Al7 Ga2 W2, (010)-oriented film, ~12 Å thick, indexed on the ordered crystal's axes, outermost Ga replaced by Pb / DFT (PBEsol) / density of states within about 0.2 eV of the Fermi energy: 0.460 states/eV per atom